{"compound": "ordered Ca₄As₂.₅P₀.₅", "space_group": "#82", "system": "point defect Si_As (site 1 of 2), 1 in 10", "method": "r2SCAN meta-GGA", "D(E) averaged from about 0.4 eV below to about 0.4 eV above E_F [states/eV per atom]": 0.471}
{"compound": "Al1 V8(110) surface", "space_group": "#139", "system": "12.6 Å film", "method": "r2SCAN meta-GGA", "D(E) averaged from about 0.2 eV below to about 0.2 eV above E_F [states/eV per atom]": 1.414}
{"compound": "MnFe3Co", "space_group": "Cmmm", "method": "PET-OMat-S (machine-learned potential)", "remark": "without LO-TO splitting", "ω_max(Γ) [cm-1]": 308}
{"compound": "ordered Mg₀.₂Cd₀.₈Se(010) surface", "space_group": "#8", "system": "8.6 Å film", "method": "DFT (PBEsol)", "surface energy [J/m^2]": 0.36}